## antiferroelectric lead zirconate, Cr at the Zr position (Cr_{Zr})
r²SCAN results
d_min(Cr–O), q = +2: 1.67 Å
Cr dopant offset from the lattice site at q = +2: 0.24 Å
d_min(Cr–O), q = +1: 1.65 Å
Cr dopant offset from the lattice site at q = +1: 0.20 Å
d_min(Cr–O), q = -1: 2.01 Å
Cr dopant offset from the lattice site at q = -1: 0.05 Å

## orthorhombic MgZnO2 [#26], Cr at the Mg position (Cr_{Mg}), an ordered alloy
r²SCAN results
d_min(Cr–O), q = +1: 1.91 Å
Cr dopant offset from the lattice site at q = +1: 0.09 Å
d_min(Cr–O), q = 0: 1.97 Å
Cr dopant offset from the lattice site at q = 0: 0.01 Å